We ran r2SCAN+U on a (0001)-oriented V2Ta2BaO11 surface (R-3m, rhombohedral) (remark: may be polar) and found that its specific surface energy is 1.76 J m-2.